Simulation summary

crystal; space group; functional; result
(100) OsPtSi surface; Pnma; DFT (r2SCAN); workfunction 4.9 eV
HfNF; P21/c; hybrid DFT (HSE06); calculated VBM–CBM gap 3.7 eV